crystal & symmetry & method & 400–700 nm absorption cross section per volume of a sphere in water in the small-particle limit [μm²/μm³] & 700–1350 nm absorption cross section per volume of a sphere in water in the small-particle limit [μm²/μm³] \\
\hline
Y₂ScAgN & P4/mmm & r2SCAN & 18 & 8.9 \\
Nb₂VB₆ & P6/mmm & r2SCAN & 21 & 3.1 \\
Sr3Pd7Al2 & R-3m & r2SCAN & 23 & 5.9 \\
PdPt₉In₂ & P4/mmm & r2SCAN & 15 & 3.5 \\
Sc₈SiSe₄S₃ & R3̄m & r2SCAN & 25 & 15 \\
ScNb₂Si₂ & P4/mbm & r2SCAN & 11 & 4.6 \\
Ni₂RhGe & P4/mmm & r2SCAN & 12 & 3.1 \\
Sc10Ge4N3 & I4/mmm & r2SCAN & 15 & 8.6 \\
La₄GeTe₂Se & P2/m & r2SCAN+rVV10 & 14 & 14 \\
ThPtH & P2₁/m & r2SCAN & 13 & 8.2 \\
V₂NiCu & P4/mmm & r2SCAN & 11 & 4.7 \\
La₃Au₂Zn₃ & Cmcm & r2SCAN & 28 & 4.6 \\